one-shot HSE06 on r2SCAN+rVV10 orbitals and geometries predicts that a t-Hf₀.₅Zr₀.₅O₂ (101) slab in vacuum (P42/nmc, 5 cation layers) (indexed on a 3.6 × 3.6 × 5.2 Å cell, Hf and Zr in alternate planes, with 1 × (3 O replaced by 2 N) on each face per 45 Å² cell) (remark: not checked against measurements; it may have no barrier to the lower form; only metastable; the k-mesh can miss a band edge) has an electron affinity (from the bulk band edge, face with the higher vacuum level) of 2.13 eV and an electron affinity (from the bulk band edge, face with the lower vacuum level) of 1.77 eV. RPBE predicts that an antimony adatom on iron (100) has an energy change on exchange with a surface atom of 0.894 eV. PW6B95-D3(BJ)//ωB97X-D3(BJ) predicts that the gas-phase ligand exchange TaH2Br3 + BH3 → TaH3Br2 + BH2Br (remark: not checked against measurements) has a reaction enthalpy at 298 K of 69.4 kJ/mol. RPBE//r2SCAN+rVV10 gives the ligand transfer F* + Sn(acac)2 → acac* + SnF(acac), which hands acac to a top Al atom (originally bonded to 5 F) on amorphous AlF3 (1.39 nm² cell) (remark: r2SCAN+rVV10 missed its lab check on barriers; a higher saddle may lie on the way; a lower path may exist; a more strongly bound state lies off this path; one site of one small amorphous model; the barrier may be largely the molecule's release from another site; the saddle may be that of another motion) an overall barrier (largest rise from any state to a later one, desorption included) of 2.97 eV. r2SCAN gives Rh [Fm3̄m] (in uniaxial strain normal to (110), lateral lattice held) (remark: run without spin, though a magnetic state lies lower at the highest stress; past the first instability in r2SCAN) a volume change (at 48% tensile strain) of 48.0 %, a volume change (at 51% tensile strain) of 51.0 %, a volume change (at 54% tensile strain) of 54.0 % and a volume change (at 57% tensile strain) of 57.0 %. r2SCAN predicts that ZrN [Fm3̄m] (in shear on (001) along [100], other stresses relaxed) has a strain energy (at 1.4% shear strain) of 0.9 meV/atom, a strain energy (at 3.5% shear strain) of 5.8 meV/atom, a strain energy (at 7% shear strain) of 23.4 meV/atom, a strain energy (at 10.5% shear strain) of 53.3 meV/atom, a strain energy (at 14% shear strain) of 95.8 meV/atom and a strain energy (at 17.5% shear strain) of 150.7 meV/atom. r2SCAN predicts that the Hf_La-Zr_La complex in hexagonal La₂O₃ (charge 0, on the O site with 4 La at 2.37 to 2.45 Å, atom: O with 1 Hf at 2.08 Å, 1 Zr at 2.18 Å and 2 La at 2.48 to 2.49 Å, 2.1 Å from the defect) has a Bader charge of O (ground state) of -1.38 e and a change in the Bader charge of O (from the perfect crystal) of -0.02 e. harmonic transition-state theory on rev-vdW-DF2 predicts that the reaction Ta(NH3)Cp2* → Ta(NH3)(Cp)* + (Cp)* on N-terminated ε-TaN(10-11) (remark: this method missed its lab check on barriers; a much lower path may exist; an earlier saddle may be higher; only an estimate, as no saddle converged) has a log10 of the forward rate constant in s⁻¹ (200 °C) of -0.1, a log10 of the forward rate constant in s⁻¹ (300 °C) of 2.5, a log10 of the forward rate constant in s⁻¹ (400 °C) of 4.4 and a log10 of the backward rate constant in s⁻¹ (300 °C, per site at unit coverages) of -4.0. PBE0-D3(BJ)//ωB97X-D3(BJ) predicts that the product complex of Nb(N(CH₃)₂)5 + HCl → Nb(N(CH₃)₂)4Cl + HN(CH₃)₂ (gas-phase protolysis) (singlet) (remark: not checked against measurements) has an enthalpy at 298 K relative to the separated reactants of -139.7 kJ/mol. r2SCAN+rVV10 gives one S atom on free-standing monolayer 1H-MoS2 with O in place of one S of the upper face (at a site where it displaces an atom of the sheet) (remark: bonds of the sheet break open) a height above the sheet's mid-plane of 1.46 Å, a lateral distance from the defect's centre of 0.00 Å, a shortest distance from the guest S to the sheet's O of 1.47 Å and a shortest distance from the guest S to the sheet's Mo of 2.38 Å. r2SCAN with HSE06 band edges gives P on O's site in cubic SrTiO3 [Pm-3m] (with the pure elements as reservoirs) (remark: an unsure finite-size correction; not checked against measurements) a formation energy with Fermi level in mid gap of 1.47 eV and a most stable charge with Fermi level in mid gap of 7 e. r2SCAN on r2SCAN+rVV10 geometries predicts that a surface W atom (bonded to O and 10 W, and to O of the adsorbate; 1.2 Å below the adsorbate-free surface's top heavy atom; one of 2 alike) beside reacted HCOOH (split into CH2O (on W) and O (on W)) on p(2×1)-O/W(110) (0.5 ML, threefold hollow) (coverage 0.88 per nm²) (remark: other products may be lower) has a Bader charge of W (ground state) of 0.76 e, a Bader charge of W (with the core hole, counting its charge) of 0.21 e and a range of the initial-state W 4f7/2 shifts over the like atoms (highest less lowest) of 0.17 eV. r2SCAN+rVV10 predicts that an O atom (in C4H10AlO; bonded to C and Al, and to Si of the surface) of reacted AlMe2(OiPr) (split into C4H10AlO (on Ge and Si) and CH3 (on Si)) on bare Si0.5Ge0.5(100), with buckled dimers (p(2×2)) (coverage 0.82 per nm²) (remark: one random arrangement of the alloy; other products may be lower) has a bond length O-C of 1.48 Å, a bond length O-Al of 1.83 Å, a bond length O-Si (to the surface) of 1.81 Å and a height above the adsorbate-free surface's top heavy atom of 1.0 Å. r2SCAN+rVV10 gives the band of the antisymmetric P-H stretch of PH2 bonded to P (one mode per cell) at the reacting site after the step PH3(g) + H* → PH2* + H2(g) (at a surface P atom; with one H on each dimer) on H-terminated In₀.₅Ga₀.₅P(001) with 2×2 periodicity (1.3 nm² cell) (remark: not checked against measurements; the product may have lower forms) an infrared intensity (per cell, field normal to the surface) of 1.1 km/mol. r2SCAN gives an In atom (with a share of the trapped electrons; neighbours O at 2.07, 2.11, 2.26 and 2.28 Å; nearest metal In at 3.14 Å; 1.95 Å from the defect) at an O vacancy (charge 0; the missing O was bonded to 4 In; nearest metals In at 2.0 Å, In at 2.2 Å, In at 2.5 Å, In at 2.5 Å and In at 3.4 Å) in In₂O₃ in the amorphous phase (remark: a learned potential made the glass; it may ionize in a larger cell) a gain of s electrons in the atom's sphere (relative to the same atom without the defect) of 0.10. r2SCAN predicts that Cu segregant at the N-terminated Rh(111)/WC-type TaN(0001) coincidence interface (one solute atom per 1.00 nm², matched at 16:13 surface cells, rotated by 13.9°, TaN strained by 1.5% and 1.5%) (remark: not checked against measurements; an idealized interface, with no sites tried inside the TaN; the host has moments that may be an artifact; the fracture surfaces are metastable) has a free-surface segregation energy from a substitutional site in bulk Rh (negative if bound) (solute on the TaN fracture surface) of 0.21 eV. r2SCAN-D4/SMD//B3LYP-D4 gives the aqueous Zn–Te oxidation reaction between Br₂ and the Zn(OH)(H₂O)₂–TeH molecular cluster model of ZnTe (3 further explicit waters, etchant at 1 mol/L, multistep oxidation) (remark: this method missed its lab check; the change with temperature is unreliable; the metal has fewer neighbors than in many solids, so may react far more easily than its film; the metal may hold too few waters; ωB97M-V's barriers on metals are below measured ones) a log10 of the Eyring rate per bond in s⁻¹ (80 °C, 1 mol/L of etchant) of 10.3. TASK predicts that the oxygen vacancy near the interface between amorphous Al₂O₃ and ZnO(112̄0) (4.2 Å into the amorphous Al2O3 from interface 1, at a site bonded to 3 Al) (remark: one site in one model; one charge is only metastable; a lower structure may be missing; the same calculation in HSE06 missed its lab check) has a transition level above valence band of ZnO (+2/+1) of 4.58 eV and a transition level above valence band of ZnO (+2/0) of 3.69 eV. r2SCAN predicts that the C_O-Si_Hf complex in HfO₂ [Pca2₁] (charge +4, at a 4-fold site of O, C1 symmetry, local vibrational mode: the 4th highest of 5) has a share of the mode's kinetic energy (on an O 1.75 Å from the defect's Si) of 0.02. HSE06-D3(BJ)//r2SCAN+rVV10 predicts that a neutral S atom on Si's site in 2×1-reconstructed clean Si(001) surface at −1.5% biaxial in-plane strain (2.29 nm² cell) (remark: r2SCAN+rVV10 missed its lab check; its electronic state is in doubt; may include the trapping of the dopant's carrier) has a segregation energy from the ninth atomic layer to the top atomic layer (negative if favourable) of -3.45 eV, a segregation energy from the ninth atomic layer to the second atomic layer (negative if favourable) of -1.55 eV, a segregation energy from the ninth atomic layer to the third atomic layer (between the dimer rows) (negative if favourable) of -0.31 eV, a segregation energy from the ninth atomic layer to the third atomic layer (under a dimer row) (negative if favourable) of -1.46 eV, a segregation energy from the ninth atomic layer to the fourth atomic layer (between the dimer rows) (negative if favourable) of -0.23 eV and a segregation energy from the ninth atomic layer to the sixth atomic layer (negative if favourable) of -0.23 eV. rev-vdW-DF2 predicts that the reaction ZrCp2Cl2* → ZrCp2Cl* + Cl* on Si-terminated ZrSi2(021) (axes c < a < b) (remark: DFT didn't follow the whole path) has a Zr-Cl distance in the transition state (breaking bond) of 3.29 Å, a magnitude of the transition state's imaginary frequency (rigid slab) of 83 cm-1, a net Bader charge on the adsorbate in the transition state of -0.35 e and a zero-point correction to the forward barrier of -0.02 eV. r2SCAN predicts that Hf₀.₅Zr₀.₅O₂:Ag (6.25 cat%) in the monoclinic P21/c phase with compensating V_O on 4.69% of sites (stress-free, one quasi-random Hf15Zr15Ag2O61 cell) (remark: not checked against measurements) has an energy relative to the polar Pca21 phase of -44.7 meV per formula unit. BEEF-vdW on rev-vdW-DF2 geometries predicts that an ordered monolayer of the carboxylic acid C12H25NO2 (R-COOH → RCOO* + ½ H2, R = 11-aminoundecyl) on Mo(110) (clean surface) (4.09 molecules per nm², 2 per cell) (remark: not checked against measurements; a carboxylate has bent over, and binds through its carbon too) has a reaction energy per molecule (from the uncoated surface and the gas, negative if favourable) of -2.41 eV. HSE06 on r2SCAN geometries predicts that a Zn atom (neighbours O at 1.93, 1.94 and 2.00 Å; H at 1.61 Å; nearest metal Zn at 2.51 Å; 1.61 Å from the defect) at an O vacancy holding one H (charge 0; as H on metal; the missing O was bonded to 1 In and 3 Zn; nearest metals Zn at 1.6 Å, In at 2.1 Å, Zn at 2.1 Å, Zn at 2.1 Å and Zn at 3.1 Å) in non-crystalline In-Zn oxide of metal composition In:Zn = 1:3 (remark: not checked against measurements; a learned potential made the glass; it may ionize in a larger cell; the isotropic part lacks core polarization; this form is never the stable one in HSE06) has an isotropic ⁶⁷Zn hyperfine coupling of 19.4 MHz, a principal ⁶⁷Zn hyperfine value (smallest in size) of 16.1 MHz, a principal ⁶⁷Zn hyperfine value (middle in size) of 18.1 MHz and a principal ⁶⁷Zn hyperfine value (largest in size) of 24.0 MHz.